## amorphous In-Ga-Zn oxide (In:Ga:Zn = 3:1:2), O atom (neighbours Zn at 1.97 Å (which has 4 O), In at 2.10 Å (6 O), In at 2.19 Å (4 O), In at 2.42 Å (7 O); 3.58 Å from the defect) at an O vacancy (charge 0; the missing O was bonded to 3 In and 1 Ga; nearest metals In at 1.9 Å, In at 2.1 Å, In at 2.3 Å, Ga at 2.9 Å and Zn at 3.3 Å), 1 eV broadening, energy scale calibrated to ZnO's measured peak
LAK with a full core hole on r2SCAN geometries results
remark: not checked against measurements; a learned potential made the glass
O K-edge σ_abs at peak 1 of 4: 0.95 Mb
oxygen K-edge photoabsorption cross section at peak 2 of 4: 0.81 Mb
O K-edge absorption cross section at the 3rd of 4 peaks: 0.57 Mb
σ_peak (O K-edge, peak 4 of 4): 0.37 Mb

## amorphous InGaZnO_x (In/Ga/Zn molar ratio 1/4/1), O atom (neighbours Ga at 1.82 Å (which has 4 O), Zn at 1.93 Å (3 O), In at 2.11 Å (6 O)), defect-free, quenched sample 4, 1 eV broadening, energy scale calibrated to ZnO's measured peak
r2SCAN with half a core hole results
remark: not checked against measurements; a learned potential made the glass
O K-edge σ_abs at peak 1 of 3: 1.17 Mb
oxygen K-edge photoabsorption cross section at peak 2 of 3: 0.98 Mb
O K-edge absorption cross section at the 3rd of 3 peaks: 0.55 Mb

## In₂O₃ in the amorphous phase, O atom (neighbours In at 2.10 Å (which has 5 O), In at 2.26 Å (6 O), In at 2.27 Å (6 O), In at 2.35 Å (6 O)), defect-free, quenched sample 7, 1 eV broadening, energy scale calibrated to ZnO's measured peak
r2SCAN with a full core hole results
remark: not checked against measurements; a learned potential made the glass
O K-edge σ_abs at peak 1 of 3: 1.17 Mb
oxygen K-edge photoabsorption cross section at peak 2 of 3: 0.59 Mb
O K-edge absorption cross section at the 3rd of 3 peaks: 0.85 Mb

## amorphous InGaZnO_x (In/Ga/Zn molar ratio 1/3/2), O atom (neighbours Ga at 1.82 Å (which has 4 O), Ga at 1.88 Å (4 O), In at 2.11 Å (5 O)), defect-free, quenched sample 6, 1 eV broadening, energy scale calibrated to ZnO's measured peak
r2SCAN with half a core hole results
remark: not checked against measurements; a learned potential made the glass
O K-edge σ_abs at peak 1 of 3: 1.15 Mb
oxygen K-edge photoabsorption cross section at peak 2 of 3: 0.94 Mb
O K-edge absorption cross section at the 3rd of 3 peaks: 0.45 Mb

## amorphous In-Ga oxide (In:Ga = 2:1), O atom (neighbours Ga at 1.93 Å (which has 5 O), In at 2.13 Å (5 O), In at 2.14 Å (5 O); 2.8 Å from the defect) at an O vacancy (charge 0; the missing O was bonded to 2 In and 1 Ga; nearest metals Ga at 1.7 Å, In at 1.9 Å, In at 2.4 Å, In at 3.0 Å and Ga at 3.1 Å), 1 eV broadening, energy scale calibrated to ZnO's measured peak
r2SCAN with half a core hole results
remark: not checked against measurements; a learned potential made the glass
O K-edge σ_abs at peak 1 of 5: 0.72 Mb
oxygen K-edge photoabsorption cross section at peak 2 of 5: 0.93 Mb
O K-edge absorption cross section at the 3rd of 5 peaks: 0.73 Mb
σ_peak (O K-edge, peak 4 of 5): 0.93 Mb
σ_peak (O K-edge, peak 5 of 5): 0.53 Mb

## amorphous InGaZnO_x (In/Ga/Zn molar ratio 5/1/3), O atom (neighbours Zn at 1.97 Å (which has 4 O), Zn at 1.99 Å (4 O), In at 2.07 Å (5 O), In at 2.20 Å (6 O)), defect-free, quenched sample 6, 1 eV broadening, energy scale calibrated to ZnO's measured peak
r2SCAN with a full core hole results
remark: not checked against measurements; a learned potential made the glass
O K-edge σ_abs at peak 1 of 2: 1.13 Mb
oxygen K-edge photoabsorption cross section at peak 2 of 2: 0.85 Mb

## amorphous InGaZnO_x (In/Ga/Zn molar ratio 4/1/1), O atom (neighbours Zn at 1.98 Å (which has 4 O), In at 2.05 Å (6 O), In at 2.13 Å (5 O)), defect-free, quenched sample 5, 1 eV broadening, energy scale calibrated to ZnO's measured peak
r2SCAN with a full core hole results
remark: not checked against measurements; a learned potential made the glass
O K-edge σ_abs at peak 1 of 3: 0.87 Mb
oxygen K-edge photoabsorption cross section at peak 2 of 3: 0.81 Mb
O K-edge absorption cross section at the 3rd of 3 peaks: 0.44 Mb

## amorphous In-Ga-Zn oxide (In:Ga:Zn = 2:3:1), O atom (neighbours Ga at 1.86 Å (which has 4 O), In at 2.04 Å (5 O), In at 2.31 Å (5 O); 1.98 Å from the defect) at an O vacancy (charge +2; the missing O was bonded to 1 In and 2 Ga; nearest metals Ga at 2.2 Å, In at 2.2 Å, Ga at 2.8 Å, Zn at 3.0 Å and In at 3.1 Å), 1 eV broadening, energy scale calibrated to ZnO's measured peak
r2SCAN with half a core hole results
remark: not checked against measurements; a learned potential made the glass
O K-edge σ_abs at peak 1 of 4: 1.25 Mb
oxygen K-edge photoabsorption cross section at peak 2 of 4: 0.70 Mb
O K-edge absorption cross section at the 3rd of 4 peaks: 0.76 Mb
σ_peak (O K-edge, peak 4 of 4): 0.55 Mb